Calculated properties

Task: estimate the DFT (PBE) result for a free-standing 2D crystal of VOBrI (in the NbOBrI lattice).
Answer: mean distance to the nearest neighbour 2.132 Å, height between the outermost atoms 3.917 Å and mean distance from the V site to its first shell of neighbours 1.634 Å

Task: estimate the rVV10 result for ordered W0.75Mo0.25O2 in P-6m2.
Answer: shear modulus (Hill average) 59.38 GPa, Young's modulus (Hill average) 151.0 GPa, elastic constant C11 491.0 GPa, elastic constant C12 167.6 GPa and elastic constant C13 14.49 GPa

Task: estimate the HSE06+D3(BJ) result for 2H delafossite copper aluminum oxide (-2.4% equibiaxial strain in (0001)).
Answer: computed smallest direct gap 3.873 eV

Task: estimate the PET-OMat-S+D3(BJ) (machine-learned potential) result for InTaC2 in P63mc.
Answer: lowest optical phonon at the zone centre (negative if imaginary) 43.77 cm⁻¹

Q: What does PET-MAD-S 1.6 (machine-learned potential) give for ZrC in F-43m (on the lattice of SnC)?
A: The bulk modulus is 160 GPa.
Experimentally, unstrained ZrC (NaCl type (B1), Fm-3m) has a bulk modulus of 214.2 GPa (298 K, sample density 6.118 g/cm3).

Q: What does PET-OMAD-S (machine-learned potential) give for In4NPAs2 in Pm (uniaxially strained by -2.4% along [010])?
A: The volume is 23.6 Å³/atom.

Task: estimate the PBEsol+SOC result for ordered Hf0.5Zr0.5N in P4/mmm (uniaxially strained by +2% along [100]).
Answer: density of states within about 0.2 eV of the Fermi level 0.310 states/eV per atom and mean Fermi velocity 9.904 10⁵ m/s

Task: estimate the PBE+D3(BJ) result for HfSSe in P3m1.
Answer: density 7.008 g/cm³, mean distance to the nearest neighbour 2.579 Å, lattice constant a 3.657 Å, lattice constant c 5.924 Å and mean distance from the Hf site to its 6 nearest neighbours 2.601 Å

Task: estimate the MACE-MPA-0 (machine-learned potential) result for BaAl2SnO6 in P4/mmm.
Answer: lowest optical phonon at the zone centre (negative if imaginary) -165.7 cm⁻¹

Task: estimate the DFT (PBEsol) result for GeSi5 in C2/m (+1.2% equibiaxial strain in (100)) (remark: doubtful: the gap is so narrow that the bands may be crossed or inverted).
Answer: computed band gap 0.11 eV

Q: What does DFT (r2SCAN) give for Cu2InAlO4 in C2/m (+0.5% biaxial strain in the (001) plane)?
A: The energy relative to the unstrained cell is 0.570 meV/atom and the mean in-plane stress, positive in tension is 1.550 GPa.

Q: What does DFT (PBE) give for LiAgMn2O4 in P2/m (spins antiparallel between neighbouring (001) planes)?
A: The volume is 11.1 Å³/atom.

Task: estimate the DFT (PBEsol) result for PtZnAl in F-43m.
Answer: lattice constant a 5.882 Å, density 9.384 g/cm³ and mean distance to the nearest neighbour 2.547 Å

Task: estimate the WC result for a free-standing 2D crystal of In4TeSe2S.
Answer: electron effective mass 0.19 m_e

Q: What does MACE-MPA-0 (machine-learned potential) give for WRe in Cmmm?
A: The bulk modulus is 331 GPa.

Q: What does PW91 give for B20 cobalt monosilicide in P213 (-3% equibiaxial strain in (001))?
A: The volume is 10.6 Å³/atom.